Al6P5As (P3m1)
functional: GW (G0W0@PBE)
calculated band gap: 2.00 eV

ordered Hf₀.₄Zr₀.₆N (C2/m), +2.4% biaxial strain in the (010) plane, other dimensions held
functional: optB88-vdW
calculated band gap: 0.00 eV